Compound  System  Theory  Remark  Charge state stable across the entire band gap [e]
diamond-cubic germanium  As_Ge–B_Ge  HSE06 hybrid DFT  shallow levels aren't counted  0